(010) monoclinic GaInPAs surface in Cm, 10.2 Å film by HSE06@PBE => conduction band minimum below the vacuum level 3.95 eV
CdSnTe3 in R3m, (11-20) surface, 8.8 Å film by DFT-PBE => conduction band minimum below the vacuum level 4.03 eV